{"compound": "HfTiN2S", "space_group": "I4mm", "method": "PBEsol", "remark": "without LO-TO splitting", "highest phonon wavenumber at q = 0 (without LO–TO splitting) [1/cm]": 675}